| formula | space group | case | method | remark | result |
|---|---|---|---|---|---|
| Gd3FeIn | Pm-3m | - | PBEsol+U | doubtful | density of states within about 0.2 eV of the Fermi level 0.890 states/eV per atom; spin polarisation near the Fermi level 20.47 %; largest spin moment on one atom 7.091 μB |
| A15 V3Au | Pm-3n | -2% [110] uniaxial strain | DFT-PBEsol | - | density of states within about 0.2 eV of the Fermi level 1.722 states/eV per atom; energy relative to the unstrained cell 2.758 meV/atom; uniaxial stress, positive in tension -3.479 GPa |